First-principles data

With r²SCAN, we obtain for BaCu$_{5}$P$_{2}$Pd (P4/mmm) (remark: metallic, and in good metals electrons carry most of the heat) a B/G ratio of 3.12, a longitudinal speed of sound of 4.04 km s⁻¹, a transverse speed of sound of 1.92 km s⁻¹, a mean acoustic wave velocity of 2.16 km s⁻¹, a Θ$_{D}$ of 252 K and a minimal lattice thermal conductivity (k$_{min}$) of 0.67 W m-1 K-1. Calculations on YCuIn2 (I4/mmm) with r²SCAN yield a hyperbolic spectral bandwidth Δ(ħω) of 0.00 eV and a mean imaginary dielectric constant ε₂ due to interband transitions at wavelengths of 800 to 2500 nm of 43.